HSEsol predicts that Sr₂CuO₂Br (112̄0) (No. 166) (4.0 Å slab) has an electron affinity (EA) of 1.44 eV.
DFT (PBEsol) gives Ba₃Hf₃AsP₅ (No. 8) a B_0 of 76 GPa.
MACE-MPA-0 (machine-learned potential) predicts that Nb at the vanadium position (Nb_V) (next to 4 Mo, 4 Pd and 6 V) in V₃Mo₂Pd (No. 123) (1 of 12 replaced) has a substitution energy of 0.09 eV.
HSE06 hybrid DFT gives a neutral O interstitial in CdFe2O4 (I41/amd) (28-atom cell, from the pure elements) an energy of formation of 1.79 eV.
r2SCAN meta-GGA gives tetragonal Sr₂CoWO₆ (100) (5.5 Å slab) (remark: not the ground state) an E_vac − E_VBM of 4.95 eV.
r²SCAN+D3(BJ) predicts that a neutral vanadium-on-Hf antisite in HfZrVS₆ (No. 146) (36-atom cell, μ_i = μ_i(pure element)) has an energy of formation of 2.46 eV.
HSE06 hybrid DFT gives Fe substituting for Co in Co2HfSi2 (I4/mmm) (1 in 10) a mean density of states in a window of roughly ±0.4 eV centred on E_F of 0.283 states/eV per atom.
r²SCAN+rVV10 gives Li at the Si position (Li_Si) (site 5 of 5) in SiC (No. 156) (1 of 35 replaced) a substitution energy of 5.59 eV.
PET-OMAD-S (machine-learned potential) gives the (100) surface of Pt4In (I4/m) (9.4 Å film) a surface energy γ of 1.64 J/m2.
WC predicts that a neutral missing Al atom (V_Al) (site 2 of 6) in ordered Ga₀.₂₅Al₀.₇₅As (No. 160) (calculated in a cell of 48 atoms) has a calculated maximum gap around the Fermi energy of 0.682 eV and a calculated energy gap between occupied and unoccupied states of 0.000 eV. When undoped Ga0.25Al0.75As (alloy, F-43m) is measured, the band gap is 2.0 eV (300 K, indirect, Schottky barrier photoresponse).
rVV10 predicts that Au at the Si position (Au_Si) in 1T-SiTe₂ (25% Au-doped) has a lattice parameter a of 4.011 angstrom, a c-axis length of 5.962 angstrom, an average distance from the dopant site to its 6 nearest neighbors of 2.835 angstrom and a volumetric strain based on volume per atom of -3.376 %.
r2SCAN meta-GGA gives a neutral missing Sn atom (V_Sn) (next to 3 Sc, 6 Sn and 3 Zr) in Sc₃ZrSn₂N₂ (No. 156) (calculated in a cell of 32 atoms) a mean density of states in a window of roughly ±0.4 eV centred on E_F of 0.435 states/eV per atom.
r²SCAN+SOC predicts that a nanosheet of Ti₂SnPtSe₈ (No. 12) (2L) has an E_vac − E_VBM of 5.61 eV.
r²SCAN+rVV10 gives ordered LiTa₁.₇₅Nb₁.₂₅O₈ (No. 1) (remark: doubtful) a directionally averaged hole effective mass (harmonic mean) of 2.210 m₀.
vdW-DF3-opt2 predicts that the (110) surface of CaAuZn3 (Cmcm) (15.3 Å film) has an electron work function of 4.05 eV.
r2SCAN meta-GGA predicts that Pb at the In position (Pb_In) (12-fold site) in BaPt₄In₆ (No. 187) (1 of 18 replaced) has a substitution energy of 0.59 eV.
TASK gives Ti₂Cu₃Al (010) (No. 65) (6.3 Å slab) an electron work function of 3.54 eV.
HSE06 hybrid DFT gives a (110)-oriented film of PdNiCu₄ (around 9 angstroms thick, outermost copper swapped out for silver) an electron work function of 4.55 eV.
r2SCAN meta-GGA gives VTiCN (R3m) a lattice parameter a of 2.968 angstrom and a c-axis length of 29.04 angstrom.
r²SCAN+rVV10 gives a nanosheet of ordered InTe₀.₅Se₀.₅ (No. 164) (1 layer thick) a directionally averaged hole effective mass (harmonic mean) of 0.242 m₀.
DFT (PBEsol) gives the (0001) surface of Ni3AuBi8 (R-3) (3.7 Å film) a surface energy γ of 0.48 J/m2.
DFT (PBEsol) gives Nb at the Zr position (Nb_Zr) in Zr₂N₂Te (No. 164) (1 of 12 replaced) a substitution energy of 1.86 eV.
HSE12 gives Zr₂O (112̄0) (No. 164) (8.2 Å slab) (remark: doubtful: it includes the strain energy of another functional's geometry) a surface energy γ of 1.97 J/m2.
B3PW91 gives Sb substituting for Si in Ag2CdSiS4 (Pmn21) (1 in 4) a calculated energy gap between occupied and unoccupied states of 1.068 eV, a total spin magnetic moment of the cell of 0.998 μB and a maximum atom-resolved spin moment of 0.188 μB.